First-principles data

Crystal; Symmetry; Method; Result
orthorhombic Na₂Mg₃(SO₄)₃(OH)₂·4H₂O; No. 36; r2SCAN; "elastic constant (C44) 27.9 GPa; elastic constant (C55) 26.9 GPa; elastic constant (C66) 11.0 GPa"
orthorhombic Rb₃AuGe₄ (rubidium gold germanide); No. 59; r2SCAN; mean electron effective mass 0.58 electron masses
Y2CuN; Cmcm; r2SCAN; "interband ε2 (0.5 eV) 21; interband ε2 (0.75 eV) 23; interband ε2 (1 eV) 21; interband ε2 (1.25 eV) 17; interband ε2 (1.5 eV) 14; interband ε2 (2 eV) 8.8"
Nb3Zn2N; P4132; r2SCAN; "nearest neighbours (Nb–N) 2.18 Å; nearest neighbours (Zn–Zn) 2.58 Å"
SrRh4Sb12; Im-3; r2SCAN; "colour CIELAB (L*) 79; colour CIELAB (a*) 0.00; colour CIELAB (b*) -2; colour CIELAB (C*) 2"
orthorhombic CeRuIn₂ intermetallic; No. 63; r2SCAN; "unscreened plasma energy of free electrons 2.29 eV; least unscreened plasma energy over polarisations 1.72 eV; lowest plasmon 12.28 eV; sunlight absorbed by an opaque piece 48 %; daylight through a 10 nm film 23 %; width of hyperbolic range 0.00 eV"
tetragonal CaPdAgGe₂ (calcium palladium silver germanide); No. 119; r2SCAN; "reflectance (450 nm) 39 %; reflectance (550 nm) 46 %; reflectance (633 nm) 51 %; reflectance (650 nm) 51 %"
Ba3Np2N6; I4/mmm; r2SCAN; "electrons per atom (filled shells, N 2p) 3.9; band centre from the Fermi level (filled shells, N 2p) -1.89 eV"
monoclinic Pb₂CuP₂O₈; No. 12; r2SCAN; "hole mass (along b) 5.4 m_e; hole mass (along a) 5.9 m_e"
tetragonal Ti₂RhAl intermetallic; No. 139; r2SCAN; "mean Bader basin volume (Ti) 13.3 Å³; mean Bader basin volume (Rh) 22.3 Å³; mean Bader basin volume (Al) 12.3 Å³"
NaGdGeO4; Pnma; r2SCAN shifted to the HSE06 gap; "refractive index at 589 nm (along a) 1.78; refractive index at 589 nm (along b) 1.75; refractive index at 589 nm (along c) 1.76"
hexagonal Sc₂RuZn₃ intermetallic; No. 194; r2SCAN; "interband ε2 (0.5 eV) 77; interband ε2 (0.75 eV) 45; interband ε2 (1 eV) 31; interband ε2 (1.25 eV) 25; interband ε2 (1.5 eV) 21; interband ε2 (2 eV) 22"
monoclinic Eu₂CaB₁₀O₁₉; No. 5; r2SCAN shifted to the HSE06 gap; "refractive index at long wavelengths 1.76; electronic permittivity 3.09; refractive index at 589 nm 1.89; birefringence at long wavelengths 0.154; birefringence at 589 nm 0.294; onset of direct absorption at 1 per μm 2.50 eV"
rhombohedral Ti₄Pd₂Zn intermetallic; No. 166; r2SCAN; resistivity times mean free path along worst axis 24.7 ×10⁻¹⁶ Ω m²
tetragonal MoSb (molybdenum antimonide); No. 129; r2SCAN+rVV10; "nearest neighbours (Mo–Mo) 2.66 Å; nearest neighbours (Mo–Sb) 2.90 Å"
orthorhombic Rb₄Cd₂PbGe (rubidium cadmium lead germanide); No. 38; r2SCAN; "electron density of states mass 0.59 m_e; effective density of conduction states at 300 K 1.1e+19 per cm³; distance to the next conduction band 0.16 eV; hole mass 1.3 m_e; hole density of states mass 1.5 m_e; effective density of valence states at 300 K 4.4e+19 per cm³"
monoclinic Ag₅Zn₄Ga₂ intermetallic; No. 12; r2SCAN; "reflectance (450 nm) 73 %; reflectance (550 nm) 77 %; reflectance (633 nm) 79 %; reflectance (650 nm) 79 %"
hexagonal Dy₃WO₉B; No. 173; r2SCAN; mean electron effective mass 2.60 electron masses
tetragonal Rh₂YbGdB₂N₂; No. 99; r2SCAN; resistivity times mean free path along worst axis 35.0 ×10⁻¹⁶ Ω m²
hexagonal Mg₂Ni₃Ge (magnesium nickel germanide); No. 194; r2SCAN; resistivity times mean free path along worst axis 25.8 ×10⁻¹⁶ Ω m²
monoclinic Ca₅Au₂ intermetallic; No. 15; r2SCAN; nearest neighbours (Ca–Au) 2.97 Å
tetragonal K₃TlCl₄ (potassium thallium chloride); No. 139; r2SCAN+rVV10; distance to the next valence band 1.74 eV
orthorhombic Ru₅Pt intermetallic; No. 38; r2SCAN; "interband ε2 (0.5 eV) 184; interband ε2 (0.75 eV) 117; interband ε2 (1 eV) 66; interband ε2 (1.25 eV) 57; interband ε2 (1.5 eV) 53; interband ε2 (2 eV) 49"
monoclinic C₈H₄KNO₂ (potassium phthalimide); No. 14; HSE06; "calculated least direct gap 3.81 eV; calculated band gap with spin-orbit coupling 3.81 eV"